First-principles data

ordered PtSe0.75S1.25, atomically thin sheet
functional: GGA-PBEsol
calculated band gap: 1.5 eV

Y2Al3As2 [C2/m]
functional: LDA
calculated band gap: 0.0 eV

Sc4Ti3O12 [R-3]
functional: r²SCAN
calculated band gap: 3.0 eV

hexagonal La2O3 [P-3m1]
functional: HSE06@PBE
calculated band gap: 5.7 eV
lab value: band gap = 6.0 eV